Computed values

crystal, system, theory, remark, "lowest removal energy found among the sites, with any ligands supplied by the surface [eV]"
"half-OH, half-H terminated Ge(100)-(2×1) surface (one of each per dimer, every OH on the same side of the row) with Cl in place of 1.6 OH per nm²", "removal of one surface atom as GeCl(g), in-plane supercell area: 1.28 nm2", r²SCAN+rVV10, not checked against measurements; an upper bound, 4.74
"surface-hydroxylated hexagonal La2O3(0001) with a rearranged, OH-bearing structure, after adsorption of 6.7 × 10¹⁴ HF molecules/cm²", "removal of one surface atom as H2O(g), in-plane supercell area: 1.20 nm2", rev-vdW-DF2//r²SCAN+rVV10, "not checked against measurements; a rebuilt layer, which a real surface needn't reach; an upper bound", 0.94
clean Nb(110) surface after uptake of 26.1 O atoms/nm², "removal of one surface atom as Nb(g), in-plane supercell area: 0.92 nm2", r²SCAN+rVV10, "not checked against measurements; a rebuilt layer, which a real surface needn't reach; an upper bound", 9.00
"initially bare Si0.5Ge0.5(100), with buckled dimers (p(2×2)), after adsorbing 6.5 Cl per nm²", "removal of one surface atom as SiCl4(g), 1.23 nm² cell", HSE06//r²SCAN+rVV10, not checked against measurements; an upper bound; one random arrangement of the alloy, 2.82
"GaN(0001) with a mixed termination of 75% Ga–OH and 25% Ga–H2O, after Br replaces 8.6 × 10¹⁴ OH per cm²", "removal of one surface atom as GaBr3(g), in-plane supercell area: 1.05 nm2", HSE06//r²SCAN+rVV10, "not checked against measurements; a rebuilt layer, which a real surface needn't reach; an upper bound; the polar slab has an unscreened field; the starting surface has a lower form", 2.19
"bare buckled-dimer Si(100), p(2×2) cell, following HBr adsorption to 5.1 × 10¹⁴ molecules cm⁻²", "removal of one surface atom as SiBr3(g), in-plane supercell area: 1.18 nm2", RPBE//r²SCAN+rVV10, "not checked against measurements; a rebuilt layer, which a real surface needn't reach; an upper bound", 2.03
"initially bare Mo(211), after adsorbing 8.3 Br per nm²", "removal of one surface atom as MoBr4(g), 0.97 nm² cell", RPBE//r²SCAN+rVV10, not checked against measurements; an upper bound; r2SCAN+rVV10's magnetism here may be an artefact, 4.91
"H-passivated 4H-SiC(0001), one H per surface Si, after H→I exchange of 12.2 atoms per nm²", "removal of one surface atom as SiI4(g), in-plane supercell area: 0.98 nm2", rev-vdW-DF2//r²SCAN+rVV10, "not checked against measurements; a rebuilt layer, which a real surface needn't reach; an upper bound; on the hexagonally stacked one of this polytype's two terraces", -0.01
clean InP(110) surface after uptake of 5.4 Br atoms/nm², "removal of one surface atom as InBr(g), in-plane supercell area: 1.47 nm2", rev-vdW-DF2//r²SCAN+rVV10, "not checked against measurements; a rebuilt layer, which a real surface needn't reach; an upper bound", 2.15
clean Au(111) surface after uptake of 3.4 O atoms/nm², "removal of one surface atom as AuO(g), in-plane supercell area: 0.87 nm2", r²SCAN+rVV10, "not checked against measurements; a rebuilt layer, which a real surface needn't reach; an upper bound", 4.61